First-principles data

compound & system & method & remark & result \\
\hline
reaction Rh(MeCp)(chd)* → Rh(MeCp)* + chd* on Rh(211) & chd: 1,3-cyclohexadiene & rev-vdW-DF2 & this method puts whole depositions too far uphill & reaction energy (each species adsorbed separately) -2.14 eV \\
the reaction Al(CH3)* + H* → Al* + CH4* on Ru(10-11) & - & harmonic transition-state theory on rev-vdW-DF2 & this method missed its lab check on barriers; a lower path, on which other bonds change too, may exist & log10 of the forward rate constant in s⁻¹ (200 °C, per site at unit coverages) -5.2; log10 of the forward rate constant in s⁻¹ (300 °C, per site at unit coverages) -2.0; log10 of the forward rate constant in s⁻¹ (400 °C, per site at unit coverages) 0.2; log10 of the backward rate constant in s⁻¹ (300 °C, per site at unit coverages) 2.1 \\
parallel bilayer BN on the sliding pathway with initial state Ab Bc and final state Ab Ca & under 8 GPa of vertical compressive stress, atomic planes lettered upward, capitals mark anions & rev-vdW-DF2 & not checked against measurements; sensitive to the choice of valence shells & energy of a shear domain wall (Frenkel-Kontorova model) 1.253 eV/nm; energy of a tensile domain wall (Frenkel-Kontorova model) 2.007 eV/nm; width of a tensile domain wall (Frenkel-Kontorova model) 6.22 nm \\
Si(100)-(2×1) surface with every surface dimer terminated by one H per atom & etch step H2O2(g) → H2O (near the surface, with no covalent bond to it) + O (on the site's own Si and its neighbour Si), with the surface's Si-Si parted (the first reaction of H2O2 near the Si-H end group's bond of (*Si)2(*SiH)SiH), 1.18 nm² slab cell & ωB97M-V//r2SCAN+rVV10 & not checked against measurements & adsorption energy before reaction (negative if bound) -0.30 eV; reaction energy (from the separated reactants to the product) -5.50 eV \\